r²SCAN+D3(BJ)-ATM+SOC gives a sheet of Mo4S5Se2Te (Pm) (1 layer) an electron band mass of 0.48 m0.
PET-MAD-S 1.6 (machine-learned potential) gives CsAsF4 (C2) a Voigt–Reuss–Hill shear modulus of 3.53 GPa, a Hill-averaged Young's modulus of 9.93 GPa, a VRH Poisson's ratio of 0.407, a speed of sound (longitudinal, polycrystalline) of 2.469 km/s, a polycrystalline transverse sound velocity of 0.978 km/s and a θD^el of 119.0 K.
PBEsol+DMFT gives the (10-11) ilmenite-type sodium manganese trichloride surface (film 10.8 angstroms in thickness) a largest persistent d-electron local moment in the paramagnet of 4.881 μ_B and a max. d-shell μ_inst of 4.892 μ_B.
HSE06 predicts that the (100) surface of CaAg3In (I4mm) (4.1 Å film) (remark: doubtful) has an average DOS within approximately ±0.2 eV of the Fermi level of 0.407 states/eV per atom.
PBEsol predicts that Ca3Au9Sn2 (C2/m) has an average DOS within approximately ±0.4 eV of the Fermi level of 0.380 states/eV per atom.
PBEsol gives the (110) ordered Ba0.5Sr0.5Al surface (Cmcm) (film 8.8 angstroms in thickness) an average DOS within approximately ±0.2 eV of the Fermi level of 1.146 states/eV per atom.
r2SCAN predicts that Ga substituting for Zn in Mg4Zn3O7 (R3) (1 in 6) has a unit cell dimension a of 7.969 Å, a cell parameter along the c axis of 7.374 Å, an avg. dopant–NN distance (6 neighbors) of 2.079 Å and a relative change in mean atomic volume of 1.901 %.
PBEsol gives the (110) LaPt3Al2 surface (Cmcm) (film 19.0 angstroms in thickness) a surface formation energy of 1.64 J/m2.
PET-OMat-S (machine-learned potential) predicts that BaAgBi (P-6m2) has a heat of formation of -0.60 eV atom⁻¹.
rVV10 gives a N dopant on a S site in AuAg2S2 (I4/mmm) (on 1 of 10 sublattice sites) an average DOS within approximately ±0.4 eV of the Fermi level of 0.291 states/eV per atom.
r²SCAN+SOC gives a neutral Sr vacancy in Sr2Ir3Rh (R-3m) (24-atom cell) an average DOS within approximately ±0.4 eV of the Fermi level of 0.931 states/eV per atom.
AM05 predicts that Ti4Nb3Pt2 (P-3m1) (remark: doubtful: it includes the strain energy of another functional's geometry) has a heat of formation of -0.51 eV atom⁻¹.
vdW-DF2 predicts that an Y dopant on a Ru site in Ru2B3 (P6_3/mmc) (doped with 25% yttrium) has an average DOS within approximately ±0.4 eV of the Fermi level of 0.324 states/eV per atom.
HISS predicts that the (001) Zr6N2O surface (Pnnm) (film 4.9 angstroms in thickness) has a calculated bandgap energy of 0.00 eV.
optB88-vdW predicts that TiNb2Ga2 (P4/mbm) has an average DOS within approximately ±0.2 eV of the Fermi level of 0.806 states/eV per atom.
LDA predicts that a sheet of Y2OBr2 (C2/m) (2 layers) has an electron work function of 4.50 eV.
LDA gives a Ga dopant on a Sn site in HgSnBi2 (Fm-3m) (on 1 of 8 sublattice sites) an average DOS within approximately ±0.4 eV of the Fermi level of 0.592 states/eV per atom.
r²SCAN+D3(BJ) predicts that TiPtSe4 (C2/m) has an atomic volume of 21.6 A^3/atom.
r2SCAN predicts that an Au dopant on a Mg site in Mg2GaSbN4 (Pmn2_1) (on 1 of 8 sublattice sites) has a M_tot per cell of 1 μ_B and a largest single-site spin moment (m_max) of 0.282 μ_B.
PBEsol gives the (11-20) ZrPd2O6 surface (P-31m) (film 10.2 angstroms in thickness) an electron affinity (EA) of 6.40 eV.
optB86b-vdW gives the (100) BaAg2GeS4 surface (I222) (film 10.0 angstroms in thickness) (remark: doubtful: a label or description may not fit the structure that was computed) an electron affinity (EA) of 4.22 eV.
PBEsol predicts that Sn4Si9C (Cm) has a Voigt–Reuss–Hill shear modulus of 41.46 GPa, a Hill-averaged Young's modulus of 104.5 GPa, a maximum zone-centre vibrational frequency of the computational cell of 679.2 cm^-1, a VRH Poisson's ratio of 0.260, a speed of sound (longitudinal, polycrystalline) of 5.583 km/s and a polycrystalline transverse sound velocity of 3.178 km/s.
HSE12s gives the (100) trinickel aluminide surface (Pmmn) (film 4.0 angstroms in thickness) (remark: doubtful: it includes the strain energy of another functional's geometry) a surface formation energy of 1.92 J/m2.
r2SCAN predicts that ordered Ba1.5Ca0.5Ag2SeTeF2 (I4mm) has an atomic volume of 22.9 A^3/atom.
HSEsol predicts that AgTl2I3 (R-3) has a calculated largest gap near EF of 2.963 eV and a calculated E_gap (HOMO-LUMO) of 2.963 eV.
BEEF-vdW gives AgCu8In3 (P3m1) an average DOS within approximately ±0.4 eV of the Fermi level of 0.308 states/eV per atom.
rVV10 predicts that a Ta dopant on a W site (next to 6 S) in ordered W0.5Mo0.5S1.25Te0.75 (P3m1) (on 1 of 6 sublattice sites) has a calculated E_gap (HOMO-LUMO) of 0.000 eV.
PET-OMAD-S (machine-learned potential) gives SnHgS2 (R-3m) an elastic stiffness constant C44 of 5.41 GPa and a VRH Poisson's ratio of 0.271.
r2SCAN gives a Br dopant on a Te site (site 2 of 5) in Pb5Cd2Se2Te5 (Cm) (on 1 of 15 sublattice sites) (remark: doubtful: it includes the strain energy of another functional's geometry) a substitution energy E_sub of -0.49 eV.
rVV10 predicts that a Se dopant on a Te site (6-fold site) in rhombohedral bismuth(III) telluride (on 1 of 21 sublattice sites) has a substitution energy E_sub of -0.25 eV.
r2SCAN predicts that neutral interstitial O in MoPt2 (Cmcm) (36-atom cell, Pt-rich growth conditions) has an E_f of 1.31 eV.
r2SCAN predicts that Cr3N (P312) has a unit cell dimension a of 4.633 Å and a cell parameter along the c axis of 4.304 Å.